Computed values

We ran harmonic transition-state theory on optB88-vdW//rev-vdW-DF2 on the elementary step *Al(CH₃)₃F + *MoOF₃ → *Al(CH₃)₂F + *MoO(CH₃)F₃ on the Mo(110) surface (remark: the same calculation in rev-vdW-DF2 missed its lab check on barriers; a lower minimum lies just before the saddle; only an estimate, as no saddle converged; further bonds break past the saddle) and found that its log10 of the forward rate constant in s⁻¹ (200 °C, per site at unit coverages) is 8.0, its log10 of the forward rate constant in s⁻¹ (300 °C, per site at unit coverages) is 8.8 and its log10 of the forward rate constant in s⁻¹ (400 °C, per site at unit coverages) is 9.3.
When the reaction Ru(tmm)(CO)3* → Ru(tmm)(CO)2* + CO* on Ru(0001) precovered with 3.1 tmm per nm² (1.59 nm² cell, tmm: trimethylenemethane) is calculated with harmonic transition-state theory on RPBE//rev-vdW-DF2 (remark: getting through the layer probably has a higher barrier; may be too fast, as any rise to the separated fragments isn't counted; the reactant is unbound in this method, so this means little), the log10 of the forward rate constant in s⁻¹ (200 °C) is -28.4, the log10 of the forward rate constant in s⁻¹ (300 °C) is -21.7 and the log10 of the forward rate constant in s⁻¹ (400 °C) is -17.1.